Calculated properties

1. SrAuGa in Pnma, (210) facet: r²SCAN surface formation energy 0.79 J m-2
2. Zr6CN3 in R3, (2-1-16) facet: r2SCAN+rVV10 surface formation energy 2.38 J m-2
3. Th3Cd2C in P4132, (110) facet: r²SCAN surface formation energy 1.06 J m-2
4. LiMgVO4 in Cmcm, (111) facet: r2SCAN+rVV10 surface formation energy 1.05 J m-2